Measurements on CoPt (tetragonal, P4/mmm) find a saturation moment per atom of 1.18 μB. With DFT (PBE), we obtain for the Co-Pt compound CoPt in No. 221 a magnetization M of 1.13 μB per atom. Calculations on Mo₂Ti₅C₃N₄ in No. 8 with MACE-MPA-0 (machine-learned potential) yield a volume per atom of 9.9 Å^3/atom. Calculations on Tl₂CsScF₆ (thallium cesium scandium fluoride) in No. 87 (pressurized to 4 GPa) with r2SCAN0 yield a computed energy gap of 6.04 eV. Calculations on AlGaNSb in No. 156 with DFT-LDA (remark: doubtful: it includes the strain energy of another functional's geometry) yield an enthalpy of formation of -0.40 eV per atom. Calculations on SnGe₂Se₂Te in No. 156 (+0.75% [11-20] uniaxial strain) with CHGNet 0.3.0 (machine-learned potential) (remark: doubtful: it relaxed to a cell whose proportions differ from the given one's by over 8%) yield a volume per atom of 27.0 Å^3/atom. Calculations on SnZrWTe₆ (tin zirconium tungsten telluride) in No. 156 with rev-vdW-DF2 yield a volume per atom of 29.0 Å^3/atom. Calculations on Ga₄N₃F₃ in No. 5 with PET-MAD-S 1.6 (machine-learned potential) yield a shear modulus (VRH average) of 68.26 GPa, an isotropic Young's modulus in the Voigt–Reuss–Hill (VRH) scheme of 177.7 GPa, a VRH Poisson's ratio of 0.301, a polycrystalline longitudinal sound velocity of 6.411 km/s, a vt (polycrystal) of 3.418 km/s and a θD from elastic constants of 515.3 K. Calculations on Sr2HfTiO6 in Amm2 with DFT-LDA yield a conduction-band effective mass of 1.77 m₀. Calculations on CdHgBe2Se4 in P3m1 with LAK yield a conduction-band effective mass of 0.15 m₀. Calculations on ScGa₂AlN₄ (scandium gallium aluminum nitride) in No. 156 (+1.2% (0001) biaxial strain) with DFT (PBE) yield a strain component in the direction normal to (0001) of -0.811 %. Calculations on HfZrN (hafnium zirconium nitride) in No. 6 (-1.5% (001) biaxial strain) with r2SCAN meta-GGA yield an a-axis length of 5.390 Å, a unit-cell parameter b of 3.212 Å, a cell parameter along the c axis of 10.74 Å, a calculated density of 10.13 g cm⁻³, a mean NN distance of 2.227 Å and a shortest Hf nearest-neighbour distance of 2.204 Å. When unstrained LaGaO3 (orthorhombic perovskite, Pnma) is measured, the band gap is 4.4 eV. With DFT (PBE), we obtain for lanthanum gallate in No. 74 (-2.4% (010) biaxial strain) a computed energy gap of 3.63 eV.